First-principles data

Compound & Space group & Case & Method & Remark & Result \\
\hline
tetragonal InCd$_{2}$NaS$_{4}$ & I$\bar{4}$2m, #121 & - & HSE06 & - & median energy of the optical transitions 6.874 eV \\
monoclinic Sn$_{2}$SeS & Pm, #6 & - & M06-SX & doubtful: it includes the strain energy of another functional's geometry & energy of mixing from SnSe and SnS in the Cmcm structure 1.053 meV/atom \\
RuZnSn4 & I4/mcm & Mn substituting for Ru, 1 in 4 & SevenNet-0 (machine-learned potential) & - & substitution energy 0.82 eV \\
Mg3Cd5Si4 & P-43m & - & MS-PBEl & - & reflectance at 589 nm 56.09 %; extinction coefficient at 589 nm 2.863; extinction coefficient at 193 nm 2.019 \\
Ca2Ga2O5 & Ima2 & Al substituting for Ga (6-fold site), 1 in 8 & r2SCAN & - & lattice constant a 14.61 Å; lattice constant b 5.529 Å; lattice constant c 5.324 Å; mean distance from the doped site to its 6 nearest neighbours 1.937 Å; change in volume per atom -1.069 % \\
rhombohedral LaCaAsSe & R3m, #160 & neutral selenium vacancy, 28-atom cell, from the pure elements & HSE06 & doubtful: it includes the strain energy of another functional's geometry & formation energy 4.85 eV \\
trigonal Sn$_{2}$ZrSe$_{6}$ & P$\bar{3}$1m, #162 & - & r2SCAN & - & computed band gap 0.46 eV \\
triclinic ZnAg$_{11}$Ca & P$\bar{1}$, #2 & neutral zinc on the silver site (next to 12 Ag, 1 Ca and 1 Zn), 26-atom cell & AM05 & - & density of states within about 0.4 eV of the Fermi level 0.317 states/eV per atom \\
monoclinic MnHfO$_{4}$ & P2/c, #13 & - & HSE06 & not the ground state & formation energy -2.57 eV/atom \\
tetragonal ZrScGe & P4/nmm, #129 & - & rev-vdW-DF2 & doubtful: it includes the strain energy of another functional's geometry & formation energy -0.71 eV/atom \\
hexagonal Rh$_{2}$La & P6$_{3}$/mmc, #194 & (10$\bar{1}$0)-oriented surface, 13.9 Å film & rev-vdW-DF2 & - & density of states within about 0.2 eV of the Fermi level 0.926 states/eV per atom \\
trigonal V$_{2}$UO$_{6}$ & P$\bar{3}$1m, #162 & neutral vanadium vacancy, 27-atom cell, from the pure elements & PBEsol & - & formation energy 3.57 eV \\
orthorhombic InLa$_{2}$Ge & Amm2, #38 & - & HISS & - & density of states within about 0.2 eV of the Fermi level 0.772 states/eV per atom; mean Fermi velocity 2.922 10⁵ m/s \\
orthorhombic GaPt$_{2}$Sc$_{2}$ & Immm, #71 & - & MACE-MPA-0 (machine-learned potential) & - & shear modulus (Hill average) 38.40 GPa; Young's modulus (Hill average) 104.5 GPa; Poisson's ratio (Hill average) 0.360; longitudinal speed of sound in a polycrystal 4.228 km/s; transverse speed of sound in a polycrystal 1.976 km/s; elastic Debye temperature 250.2 K \\
trigonal Ga$_{3}$Co$_{2}$Ti$_{3}$ & P31m, #157 & neutral gallium vacancy, 24-atom cell, from the pure elements & MACE-MPA-0 (machine-learned potential) & - & formation energy 2.31 eV \\
monoclinic PtTiSe$_{3}$Te & Cm, #8 & - & MGGAC & doubtful: the average over energy may be far from the value at the Fermi level itself, and can even change the other way & density of states within about 0.4 eV of the Fermi level 0.167 states/eV per atom \\
trigonal CV$_{2}$ & P$\bar{3}$m1, #164 & - & SCAN & - & density of states within about 0.4 eV of the Fermi level 0.519 states/eV per atom \\
orthorhombic Cd$_{2}$MgSeTe$_{2}$ & Imm2, #44 & cadmium-site aluminum (next to 2 Se and 2 Te), 1 in 10 & PBEsol & - & substitution energy 0.73 eV \\
stannite ZnCu$_{2}$GeTe$_{4}$ & - & germanium-site rhenium, 1 in 5 & PBEsol & - & computed gap between filled and empty levels 0.000 eV \\
rhombohedral Mn$_{4}$V$_{3}$Si & R$\bar{3}$m, #166 & silicon-site tin, 1 in 4 & r2SCAN & doubtful & lattice constant a 4.056 Å; lattice constant c 20.04 Å; mean distance from the doped site to its 14 nearest neighbours 2.703 Å; change in volume per atom 2.852 % \\
rhombohedral Hf$_{2}$MgC & R$\bar{3}$m, #166 & carbon-site boron, 1 in 13 & LDA & doubtful: it includes the strain energy of another functional's geometry & substitution energy 1.05 eV \\
hexagonal GaAuSc & P$\bar{6}$m2, #187 & neutral gold on the scandium site (site 2 of 2), 36-atom cell & r2SCAN & - & density of states within about 0.4 eV of the Fermi level 0.441 states/eV per atom \\
Mg12InSn3 & P4/mmm & neutral Sn-on-Mg antisite (site 3 of 5), 32-atom cell & PBEsol & - & density of states within about 0.4 eV of the Fermi level 0.367 states/eV per atom \\
orthorhombic Ni$_{3}$Fe$_{2}$Mn & Amm2, #38 & (110)-oriented surface, 6.1 Å film & PBEsol & - & work function 4.34 eV \\
PtAg & - & (10-11) film, about 9 Å thick ({20-21} on the underlying hexagonal axes), with Au for the outermost Ag & HSE06 & - & work function 5.01 eV \\
AgBa$_{2}$ & - & slab cut parallel to the (100) plane, about 12 Å thick, with Cd for the outermost Ag & AM05 & - & computed band gap 0.00 eV \\
Ag2CrGaF8 & Cmmm & (010) surface, 3.8 Å film & HSE06 & - & largest spin moment on one atom 2.586 μB \\
tetragonal Hf$_{2}$CN & P4/nmm, #129 & - & PET-OMAD-S (machine-learned potential) & - & formation energy -1.53 eV/atom \\
Na2AgSbBr6 & R3 & Te substituting for Br (site 1 of 2), 1 in 24 & LDA & doubtful: the moment doesn't fit the electron count, so bands are partly filled on this k-mesh & computed widest gap near the Fermi level 1.395 eV; computed gap between filled and empty levels 0.018 eV \\
rhombohedral NiRuTa$_{2}$Si$_{2}$ & R3m, #160 & (11$\bar{2}$0)-oriented surface, 8.1 Å film & HSE06 & doubtful: it includes the strain energy of another functional's geometry & surface energy 2.69 J/m2 \\
rhombohedral Ba$_{2}$KO$_{6}$I & R$\bar{3}$, #148 & potassium-site cesium, 1 in 4 & HSE06 & - & computed widest gap near the Fermi level 4.668 eV; computed gap between filled and empty levels 4.668 eV \\
tetragonal Al$_{5}$Ni$_{4}$Rh & P4/mmm, #123 & (110)-oriented surface, 6.1 Å film & HSE06 & - & work function 4.82 eV \\